crystal, symmetry, system, method, remark, result
c-BN, -, "Ta interstitial defect (Taᵢ), in the energetically most favorable arrangement on its migration route", DFT (PBEsol), not checked against measurements, "lowest principal value of the elastic dipole tensor for q = +2, EF = E_VBM (positive = expansive) 42.1 eV; elastic dipole P_mid (intermediate eigenvalue, positive for outward expansion of the crystal), charge +2, EF = VBM 57.8 eV; maximum eigenvalue of the elastic dipole tensor Pij for q = +2 and EF = E_VBM (positive = expansive) 83.0 eV"
4H-SiC, #186, "Be–Al defect pair (Be_Si–Al_Si), lowest-energy structure taken separately for each charge", hybrid DFT (HSE06), the pair may not be bound; not checked against measurements, "lowest principal value of the elastic dipole tensor for q = -2, EF = E_VBM (positive = expansive) 1.6 eV; elastic dipole P_mid (intermediate eigenvalue, positive for outward expansion of the crystal), charge -2, EF = VBM 4.0 eV; maximum eigenvalue of the elastic dipole tensor Pij for q = -2 and EF = E_VBM (positive = expansive) 10.3 eV"